{"compound": "ε-Fe2N", "space_group": "P-31m", "system": "(10-11) surface", "method": "r2SCAN meta-GGA", "surface formation energy [J/m2]": 1.37}
{"compound": "Ni2WO4(O2)", "space_group": "Pbcn", "method": "r2SCAN+U", "E_form [eV per atom]": -1.44}
{"compound": "Co₈B", "space_group": "No. 225", "method": "r2SCAN meta-GGA", "rigidity modulus [GPa]": 80, "elastic modulus [GPa]": 215}
{"compound": "Nb₃N", "space_group": "No. 11", "method": "r2SCAN meta-GGA", "atomic volume [Å3/atom]": 15.0}
{"compound": "Cu4PtO5", "space_group": "Cccm", "method": "r2SCAN+U+rVV10", "rigidity modulus [GPa]": 35, "elastic modulus [GPa]": 99}
{"compound": "Cr2WO6", "space_group": "Pbcn", "method": "r2SCAN+U", "E_form [eV per atom]": -2.25}
{"compound": "NiRhSe4", "space_group": "P21/c", "system": "j: 0.2, double counting: fixed, bands: r2scan, kelvin: 600", "method": "r2SCAN+DMFT at 600 K with J = 0.2 eV and a fixed double counting, paramagnetic", "Eg (DMFT, paramagnetic) [eV]": 0.0, "maximum single-axis long-lived local moment of the paramagnetic phase from DMFT [μ_B]": 0.55, "largest unscreened (instantaneous) local moment along one axis within DMFT [μ_B]": 1.16}
{"compound": "NiAl₂O₅", "space_group": "No. 2", "method": "r2SCAN+U", "calculated density [g/cm3]": 4.47, "energy above the convex hull of competing phases [meV atom⁻¹]": 76}
{"compound": "Y₂ZrN₂S₂", "space_group": "No. 13", "method": "r2SCAN+rVV10", "E_form [eV per atom]": -2.16}
{"compound": "InAl₂BS₆", "space_group": "No. 144", "method": "HSE06 hybrid DFT", "theoretical lowest direct bandgap [eV]": 3.10}
{"compound": "Ti₅Ga₃O", "space_group": "No. 193", "method": "PBEsol+DMFT at 600 K with a fixed double counting", "share of the density of states projected onto magnetic ions at the poorer gap edge in dynamical mean-field theory (0 if there is no gap or a wide band sets it) [%]": 0.00}
{"compound": "Mo₇Si₃", "space_group": "No. 119", "method": "r2SCAN meta-GGA", "calculated density [g/cm3]": 8.71, "energy above the convex hull of competing phases [meV atom⁻¹]": 89, "cohesive energy Ec [eV per atom]": 5.61, "density of states at the Fermi energy [per eV per atom]": 0.46}
{"compound": "Li₂Sn₃S₄", "space_group": "No. 166", "system": "(112̄3)-oriented surface", "method": "r2SCAN+rVV10", "remark": "perhaps lowered by a distortion", "surface formation energy [J/m2]": 0.17}
{"compound": "Ca3Y2P4", "space_group": "C2/c", "method": "r2SCAN meta-GGA", "net spin moment [μB per atom]": 0.00}
{"compound": "TiVO₂", "space_group": "No. 174", "method": "HSE06 hybrid DFT", "theoretical lowest direct bandgap [eV]": 0.52, "calculated density [g/cm3]": 5.27, "energy above the convex hull of competing phases [meV atom⁻¹]": 227}
{"compound": "Hf₂TeO₆", "space_group": "No. 2", "method": "r2SCAN+rVV10", "theoretical lowest direct bandgap [eV]": 2.80}
{"compound": "Cu₄(SO₄)Se", "space_group": "No. 85", "method": "r2SCAN+rVV10", "calculated density [g/cm3]": 4.70, "energy above the convex hull of competing phases [meV atom⁻¹]": 123, "cohesive energy Ec [eV per atom]": 4.05}
{"compound": "ScB3O6", "space_group": "P63/mmc", "method": "r2SCAN+U", "calculated density [g/cm3]": 2.10}
{"compound": "ordered Sn₀.₇₅Ge₀.₂₅Te", "space_group": "No. 166", "method": "r2SCAN+rVV10", "calculated density [g/cm3]": 6.26, "cohesive energy Ec [eV per atom]": 3.24, "density of states at the Fermi energy [per eV per atom]": 0.172}
{"compound": "CsTlMnCl₆", "space_group": "No. 216", "method": "HSEsol", "theoretical lowest direct bandgap [eV]": 0.69, "calculated density [g/cm3]": 3.84, "energy above the convex hull of competing phases [meV atom⁻¹]": 86}
{"compound": "Hf₃N", "space_group": "No. 10", "method": "r2SCAN meta-GGA", "calculated density [g/cm3]": 13.41, "cohesive energy Ec [eV per atom]": 6.92, "density of states at the Fermi energy [per eV per atom]": 0.501}
{"compound": "Cu₂₀Zn₃Be₇O₄₀", "space_group": "No. 119", "method": "r2SCAN meta-GGA", "rigidity modulus [GPa]": 94, "elastic modulus [GPa]": 243}
{"compound": "Ti₃Nb₂Mn₇", "space_group": "No. 164", "method": "r2SCAN meta-GGA", "remark": "the magnetic order is undecided", "max. atomic moment [μ_B]": 3.00, "μ_0M_s [T]": 0.19, "abs((N_↑ − N_↓)/(N_↑ + N_↓)) at EF [%]": 35}
{"compound": "FeAl₂B₂", "space_group": "No. 127", "method": "r2SCAN meta-GGA", "rigidity modulus [GPa]": 135.3, "elastic modulus [GPa]": 330}